First-principles data

[HSE06@PBE] Na2LaYO4 (space group C2/m), -3% uniaxial strain along [100]: theoretical band gap = 5.64 eV
[GLLB-SC] rhombohedral Li2SnMoO6 (space group R-3), biaxially strained by -4.5% in the (0001) plane: theoretical band gap = 4.24 eV